DFT results

Task: estimate the LAK on r2SCAN geometries result for a Zn atom (bonded to 4 O; 3.45 Å from the defect) at interstitial H (charge -1; as H on metal; nearest metals Zn at 1.7 Å, In at 1.7 Å, Zn at 2.5 Å, In at 3.1 Å and In at 3.3 Å) in amorphous InGaZnO_x (In/Ga/Zn molar ratio 5/1/3) (remark: such values missed their lab check; a learned potential made the glass; usually not the lowest form at this charge; the sign means little, as η is near 1).
Answer: ⁶⁷Zn quadrupolar coupling constant C_Q -10.7 MHz

Task: estimate the optB88-vdW//rev-vdW-DF2 result for W adatoms on W(110) (1.14 nm² surface supercell) (remark: not checked against measurements; a forced packing, past saturation).
Answer: adlayer formation energy per adsorbate at 15.8/nm², with bulk W as the reference state 0.57 eV

Q: What does r2SCAN+rVV10//rev-vdW-DF2 give for Cu(CH₃) adsorbed on the Cu (111) facet (remark: the same calculation in rev-vdW-DF2 missed its lab check)?
A: The formation energy relative to Cu(s), CH₄(g) and H₂(g) is 1.56 eV.

Task: estimate the r2SCAN on HSE06 geometries result for a Ge–F defect pair (GeSi–FO) in α-quartz SiO₂ (P3₂21, No. 154) (charge 0, spin 1/2, about C1 symmetry, nucleus: Si with 4 O at 1.61 to 1.62 Å, 2.98 Å from the atom with the most spin) (remark: the isotropic part lacks core polarization).
Answer: ²⁹Si isotropic hf coupling (A_xx + A_yy + A_zz)/3 4.73 MHz and anisotropic part b of the silicon-29 hyperfine interaction (where A∥ = a + 2b) 0.44 MHz

Q: What does RPBE//r2SCAN+rVV10 give for initially bare bixbyite In2O3(111), after replacing 0.6 O per nm² by S (surface unit cell of 1.78 nm²)?
A: The surface-modification-induced change in vacuum level relative to the electrostatic potential at the slab center is 0.15 eV.

Task: estimate the rev-vdW-DF2 result for the reaction Al(dmap)Cl2* → Al(dmap)Cl* + Cl* on Al-terminated θ-CuAl2(001) (dmap: 1-dimethylamino-2-propoxide).
Answer: TS Al···Cl distance (bond cleavage) 4.19 Å, TS imaginary mode frequency with a frozen slab (absolute value) 45 cm-1, Q_ads^TS (Bader, net) -1.39 e and zero-point vibrational energy correction to the forward reaction barrier -0.01 eV

Q: What does ωB97M-V//ωB97X-D3(BJ) give for gaseous TaH2⁻ (triplet, anion of: tantalum dihydride) (remark: the singlet is spin-contaminated, so the true gap is probably about twice this; a ground state's spin is unsure)?
A: The electronic energy difference (singlet minus triplet) is 0.30 eV.

Task: estimate the transition-state theory on PBE0-D3(BJ) with Lindemann falloff result for the gas-phase reaction Pt(CH3)2(CO)2 → Pt(CO)2 + C2H6 (remark: the same calculation in ωB97M-V missed its lab check on main-group rates).
Answer: log10 of the rate coefficient in s⁻¹ at 300 °C with N₂ as bath gas at 100 Pa -4.5

Task: estimate the RPBE//rev-vdW-DF2 result for the reaction Rh(acac)(cod)* → Rh(cod)* + acac* on Rh(211) (acac: acetylacetonate, cod: 1,5-cyclooctadiene) (remark: this method puts whole depositions too far uphill).
Answer: ΔE of reaction with adsorbates at infinite separation -1.52 eV

Q: What does transition-state theory with Eckart tunneling on PW6B95-D3(BJ)//ωB97X-D3(BJ) (ωB97X-V for some structures) give for the gas-phase reaction MoCl5 + cyclo[CH2SiH2CH2SiH2] → Mo(CH2SiH2CH2SiH2Cl)Cl4 (second reactant: a molecular model of a carbosilane ring of two Si; surface modeled: a low-k organosilicate) (remark: not checked against measurements)?
A: The log₁₀ of the rate coefficient in cm³ molecule⁻¹ s⁻¹ at 100 °C in the high-pressure limit is -25.3, the log₁₀ of the rate coefficient in cm³ molecule⁻¹ s⁻¹ at 200 °C in the high-pressure limit is -23.2, the log₁₀ of the rate coefficient in cm³ molecule⁻¹ s⁻¹ at 300 °C in the high-pressure limit is -21.8 and the log₁₀ of the rate coefficient in cm³ molecule⁻¹ s⁻¹ at 400 °C in the high-pressure limit is -20.8.

Q: What does r²SCAN give for an In atom (bonded to 4 O; to 5 O without the defect; 2.65 Å from the defect) at an O vacancy holding one H (charge +1; as H on metal; the missing O was bonded to 2 In, 1 Ga and 1 Zn; nearest metals Zn at 2.1 Å, Ga at 2.2 Å, In at 2.6 Å, In at 2.7 Å and Ga at 3.3 Å) in low-density a-InGaZnO₄ (ρ = 4.75 g/cm³) (remark: not checked against measurements; a learned potential made the glass; without the cell's charged background, about 0.2 eV higher per unit of positive charge; with the core hole its sign may differ)?
A: The initial-state ΔBE(In 1s) vs. the In mean in the defect-free film is 0.55 eV and the initial-state indium 1s core-electron binding energy minus that of the same atom without the defect is 0.57 eV.

Q: What does ωB97M-V//ωB97X-D3(BJ) give for gaseous As(tBu) (name: (tert-butyl)arsenic)?
A: The As 4p contribution to the orbital occupied by the extra electron at the optimized anion geometry is 94 % and the RMS orbital radius of the additional electron in the relaxed negative ion is 1.9 Å.

Q: What does LDA give for a rocksalt MgO/BeO (111) superlattice (4 and 2 cation planes in turn, stress-free, space group Cm, pseudocubic axes a ≤ b ≤ c, single domain at 0 K and fixed strain) (remark: not checked against measurements; the rock-salt cell is partly reconstructed; functionals give different space groups; r2SCAN+rVV10 misses the rise in permittivity seen in real (Be,Mg)O films)?
A: The k value normal to the layers between fields of ±1 MV/cm is 9.53, the induced dipole moment per unit volume perpendicular to the layers at 1 MV/cm is 0.76 μC/cm² and the energy storage density (ESD) for a cross-plane field of 1 MV/cm is 0.38 J/cm³.

Q: What does PBE0-D3(BJ)/SMD//B3LYP-D4 give for the aqueous cleavage of the Hf-O bond of Hf(OH)3-OAl(OH)2(H2O) (a cluster model of doped or mixed HfO2) by HF with H3O⁺ (route starting with metal binding of the new group, in 1 M pre-associated etchant with 3 extra explicit solvent waters) (remark: this method missed its lab check; the metal has fewer neighbors than in many solids, so may react far more easily than its film; the metal may hold too few waters; ωB97M-V's barriers on metals are below measured ones; forms with a further bridge, which can be much lower, were left out)?
A: The free energy of activation ΔG_act (25 °C, max. rise from reactants or any prior minimum) is 44.5 kJ/mol and the decadic logarithm of the Eyring–Polanyi rate per bond in s⁻¹ at 25 °C with the pre-formed etchant complex at 1 mol dm⁻³ is 5.0.

Task: estimate the PBE0-D3(BJ)//ωB97X-D3(BJ) result for the dissociative (e,2e) reaction of gas-phase AuBr₃ leading to neutral AuBr₂ and the Br⁺ ion (remark: not checked against measurements; includes a large, rough spin-orbit shift).
Answer: thermochemical threshold E_th(0 K) 12.64 eV

Q: What does r²SCAN give for wurtzite GaN with Mg on 4.17% of the cation sites and O on 4.17% of the anion sites (zero pressure, single Ga₄₆Mg₂N₄₆O₂ SQS realization, uniform (no nucleation or domain walls) switching through the layered hexagonal structure) (remark: the same calculation in r2SCAN+rVV10 missed its lab check; real films switch at far lower fields)?
A: The E_c,int from the path's maximum slope, forward direction is 38.3 MV/cm and the intrinsic coercive field from the maximum slope of the switching path, backward is 38.2 MV/cm.

Task: estimate the RPBE result for a Si dangling bond (backed by three Si) near the interface of SiO2 on Si(001) (model 3) (0.8 Å into the Si from interface 2, total charge 0, reaction: Si• + H2 → Si-H + H) (remark: one path at one site in one model; the end was held apart, and is no minimum; a doubtful saddle; no saddle lies above both ends; the same calculation in HSE06 missed its lab check).
Answer: back-reaction barrier, E_b,rev 0.00 eV

Task: estimate the PBE0-D3(BJ) on r2SCAN+rVV10 geometries result for the reaction Si-CH3 + HCl → Si-Cl + CH4 of one molecule with one Si-CH3 bond in OSG (SiCOH) with one methyl group per Si atom (modeled as Si₂₂C₂₂O₃₃H₆₆) (lowest of all such bonds tested) (remark: the same calculation in r2SCAN+rVV10 missed its lab check on reaction energies; the glass is a bond-switching model).
Answer: reaction energy (relative to the gas-phase molecule and pristine glass, by-product in the gas phase, negative if exothermic) -1.19 eV

Q: What does r²SCAN give for an Mo atom inserted into amorphous Si₂N₂O (total charge +1, sample mean over the set of cells) (remark: not checked against measurements; a learned potential made the glass; the guest binds to a flaw of the glass in some cells; an electronic state is unsure)?
A: The migration barrier over 10 Å from the lowest-energy site is 3.33 eV.

Task: estimate the BEEF-vdW on rescaled rev-vdW-DF2 geometries result for substitutional Ni at a lattice site 3.9 Å below the stepped Ru(101̄5) surface (remark: the same calculation in rev-vdW-DF2 missed its lab check on pure metals).
Answer: formation energy of substitutional Ni with respect to elemental solid Ru and ferromagnetic bulk Ni 0.36 eV

Q: What does LAK on r2SCAN geometries give for an O atom (bonded to 1 Ga and 3 Zn; 3.97 Å from the defect) at an O vacancy holding one H (charge +1; as H on metal; the missing O was bonded to 4 Zn; nearest metals Zn at 1.9 Å, Zn at 2.1 Å, Zn at 2.4 Å, Zn at 2.8 Å and Zn at 2.9 Å) in amorphous InGaZnO_x (In/Ga/Zn molar ratio 1/1/4) (remark: such values missed their lab check; a learned potential made the glass)?
A: The NQCC C_Q for ¹⁷O is -1.26 MHz.

Q: What does ωB97M-V//r2SCAN+rVV10 with a CCSD(T) cluster correction give for the etch step (*Si)SiH2F → *SiF + SiH2(g) (SiH2 leaving) on Si(111) with one H on each top Si atom (surface unit cell of 1.15 nm²) (remark: r2SCAN+rVV10 missed its lab check on desorption; a structure isn't fully relaxed)?
A: The overall reaction energy to the desorbed products is 2.89 eV.

Q: What does rev-vdW-DF2 give for the sublimation of crystalline Mo₂Cl₁₀ as intact molecules (molecular solid crystallizing in C2/m, primitive cell containing 3 formula units) (remark: this method missed its lab check on differences between like compounds; the crystal's electronic state is unsure; this functional's sublimation energies depend on the pseudopotentials)?
A: The static sublimation energy without vibrational contributions is 140.7 kJ/mol, the Δ_subH at 298 K is 135.9 kJ/mol, the cohesive energy of the crystal relative to unrelaxed molecules is 143.3 kJ/mol and the monomer relaxation energy E(optimized) − E(crystal geometry) is -2.6 kJ/mol.

Q: What does harmonic transition-state theory on rev-vdW-DF2 give for *CH₃O → *CH₃ + *O on the N/Ti-terminated TiN(100) facet (remark: this method missed its lab check on barriers; a structure isn't fully relaxed)?
A: The log10 of the forward rate constant in s⁻¹ at 200 °C is -7.8, the log10 of the forward rate constant in s⁻¹ at 300 °C is -4.1, the log10 of the forward rate constant in s⁻¹ at 400 °C is -1.5 and the log10 of the reverse rate constant in s⁻¹ at 300 °C, per site at unit coverages is -4.8.

Task: estimate the ωB97M-V//ωB97X-D3(BJ) result for the gas-phase dissociative ionization e⁻ + B(vinyl)Cl2 → BCl2 + C2H3⁺ + 2 e⁻ (remark: not checked against measurements).
Answer: thermochemical threshold E_th(0 K) 13.51 eV

Q: What does PBEsol give for the band of the antisymmetric Ge-H stretch of GeH3 bonded to Ge (2 modes per cell) at the reacting site before the step GeH3* → GeH* + H2(g) (at the two atoms of one dimer (Ge-GeH3 and Ge-H)) on otherwise H-covered Ge(001)-2×1 (2.6 nm² cell) (remark: not checked against measurements)?
A: The IR intensity per cell with the field normal to the surface is 7.0 km/mol.

Task: estimate the HISS result for a vacancy of O next to a vacancy of O in wurtzite ZnO (P63mc) (net spin 0 μB at charge +2 and 1 μB at charge +1) (remark: one charge is never the lowest (negative U); from an extrapolated curve; such values missed their lab check).
Answer: Franck–Condon relaxation energy in charge state +1 after a vertical transition from charge state +2 0.96 eV and Huang–Rhys factor S for relaxation in charge state +1 from the geometry of charge state +2 50

Q: What does PBEsol on r2SCAN+rVV10 geometries give for an m-HfO₂ (1̄11) slab in vacuum (P21/c, 8 cation layers) (double-sided H₂O adsorption, 4 per side per 44 Å² cell) (remark: the same calculation in r2SCAN+rVV10 missed its lab check)?
A: The surface energy (mean of both faces, relative to the crystal and free H2O at 0 K) is -0.5 J m⁻² and the binding energy per adsorbed H₂O relative to the pristine film (negative for favorable binding) is -1.156 eV.

Task: estimate the binary-encounter-Bethe (BEB) theory on Hartree-Fock orbitals with an ωB97M-V threshold result for gaseous Si(NMe2)(OMe)2 (name: (dimethylamido)dimethoxosilicon) (remark: not checked against measurements).
Answer: Maxwellian electron-impact ionization rate coefficient at T_e = 2 eV 6.3e-16 m³/s, Maxwellian electron-impact ionization rate coefficient at T_e = 3 eV 3.8e-15 m³/s, Maxwellian electron-impact ionization rate coefficient at T_e = 5 eV 2.3e-14 m³/s and Maxwellian electron-impact ionization rate coefficient at T_e = 10 eV 1.2e-13 m³/s

Q: What does r2SCAN+rVV10 give for polar orthorhombic (Pca21) Hf0.5Zr0.5O2 with Mg on 3.12% of the cation sites and compensating vacancies on 1.56% of the O sites ((001) film at -2% biaxial strain, one quasi-random Zr16Hf15MgO63 cell)?
A: The mean q_B(Mg) is 1.76 e, the mean q_B(Hf) is 2.72 e, the mean q_B(Zr) is 2.68 e and the mean q_B(O) is -1.36 e.

Q: What does r2SCAN (VASP) give for N on As's site at the extrinsic stacking fault on (111) in GaAs (F4̄3m, No. 216) (charge state 0)?
A: The Bader charge on N at the site closest to the fault plane is -1.4 e, the distance from N on the site closest to the fault plane to its nearest Ga neighbor is 2.075 Å, the off-center displacement of N at the site closest to the fault plane is 0.00 Å, the nitrogen Bader net charge away from the fault (bulk-like site) is -1.4 e, the shortest N–Ga bond length far from the fault is 2.076 Å and the off-center displacement of N far from the fault is 0.00 Å.

Task: estimate the LDA result for wurtzite AlN with Sc on 50% of the cation sites, with the dopants filling whole columns along c (stress-free, Al24Sc24N48 cell, uniform polarization reversal through the layered hexagonal structure) (remark: not checked against measurements).
Answer: energy of the polarization-reversed state with respect to the starting state, for a fixed dopant arrangement -0.1 meV per formula unit